First-principles data

When Sc4C3 (space group I-43d) (carriers: holes, per-atom: 0.05) is calculated with r2SCAN meta-GGA, the superconducting critical temperature Tc at a hole concentration of 0.05 per atom in r2SCAN is 0.0 K, the r2SCAN-based critical temperature for superconductivity in anisotropic theory under p-type doping of 0.05 holes per atom is 0.0 K, the EPC constant λ at a p-type doping level of 0.05 holes/atom (r2SCAN) is 0.22 and the r2SCAN logarithmically averaged phonon energy ħω_log at a doping of 0.05 holes per atom is 29.9 meV. When CdSiAsP (space group Cc) (carriers: holes, per-atom: 0.05) is calculated with r2SCAN meta-GGA, the superconducting critical temperature Tc at a hole concentration of 0.05 per atom in r2SCAN is 0.4 K, the r2SCAN-based critical temperature for superconductivity in anisotropic theory under p-type doping of 0.05 holes per atom is 0.5 K, the EPC constant λ at a p-type doping level of 0.05 holes/atom (r2SCAN) is 0.365 and the r2SCAN logarithmically averaged phonon energy ħω_log at a doping of 0.05 holes per atom is 17.8 meV. We ran r2SCAN meta-GGA on CdZnTe2 (space group P-4m2) (carriers: holes, per-atom: 0.05) and found that its superconducting critical temperature Tc at a hole concentration of 0.05 per atom in r2SCAN is 0.0 K, its r2SCAN-based critical temperature for superconductivity in anisotropic theory under p-type doping of 0.05 holes per atom is 0.0 K, its EPC constant λ at a p-type doping level of 0.05 holes/atom (r2SCAN) is 0.171 and its r2SCAN logarithmically averaged phonon energy ħω_log at a doping of 0.05 holes per atom is 7.5 meV.